Pca2₁ Hf0.5Zr0.5O2 with 6.25% Y on cation sites and 3.12% Cl on anion sites, no applied stress, one SQS realization with cell contents Hf15Zr15Y2O62Cl2 | r²SCAN+rVV10 | effective coordination number of Y 6.8 | mean bond length of Y 2.286 Å | effective coordination number of Hf 6.6 | mean bond length of Hf 2.139 Å | effective coordination number of Zr 6.6 | mean bond length of Zr 2.147 Å